formula & symmetry & system & method & result \\
\hline
monoclinic Rb$_{6}$PtGe$_{2}$O$_{2}$S$_{6}$ & P2$_{1}$/c & - & rev-vdW-DF2 & density ρ 3.94 g cm⁻³; decomposition energy (negative if stable) 30 meV atom⁻¹ \\
Cs2RbGaOS2 & P21/c & - & r2SCAN & volume per atom 30.2 Å³/atom \\
SrZn2O3 & Imm2 & - & r2SCAN & bulk modulus 105 GPa \\
tetragonal MgTiVO$_{4}$ & P4$_{1}$22 & - & r2SCAN+U & computed Kane energy E$_{P}$ of the lowest direct interband transition 0.00 eV; computed offset of the absorption edge above E$_{g}$ 0.04 eV; double refraction for 589 nm light 0.063; RI at 589 nm 0.83 \\
rhombohedral Sn$_{13}$Te$_{10}$S$_{3}$ & R3 & temperature: 300 & Boltzmann equation in PET-MAD, on a structure that the potential relaxed and DFT didn't & average phonon thermal conductivity at 300 K from Boltzmann transport with an ML potential 0.90 W/(m·K); κ$_{ph}$ at 300 K along the most thermally conductive direction, from the BTE using a machine learning potential (MLP) 0.99 W/(m·K); smallest principal value of the MLIP-based BTE lattice thermal conductivity tensor at 300 K 0.71 W/(m·K); ratio of largest to smallest principal lattice thermal conductivity at 300 K from the phonon Boltzmann equation with a machine-learnt potential 1.39; average isotopically pure lattice thermal conductivity at 300 K (BTE, machine-learning potential) 0.90 W/(m·K); mean relative phonon linewidth at 300 K (BTE, machine-learning potential) 4.83 % \\
orthorhombic Mg$_{2}$GeTe$_{4}$ & Pnma & temperature: 900, bands: hse06, carriers: holes, doping: 19 & phonons at Γ and the response to a field (r2SCAN) & static permittivity entered in the AMSET transport calculation 13.0; effective polar optical phonon energy 27 meV \\
orthorhombic HfSnS$_{3}$ & Pnma & carriers: electrons & HSE06 with spin-orbit coupling where it matters, over all directions & average electron effective mass 0.66 mₑ \\
rhombohedral Na$_{2}$Zn$_{17}$ & R-3m & wavelength: 633, thickness: 10 & PBEsol & b* (yellowness/blueness) 0.0; metric chroma (C*) 0.0; solar absorptance of a flat surface 19 %; visible light transmittance of a film 10 nm thick 15 %; hyperbolic bandwidth 0.00 eV; variation of reflectance R with polarisation at 633 nm 5 points \\